First-principles data

| formula | symmetry | system | theory | surface formation energy [J/m2] |
|---|---|---|---|---|
| NiCoCaP2(1 0 0) slab | I-4m2 | 3.8 Å film | PET-OMat-S (machine-learned potential) | 1.10 |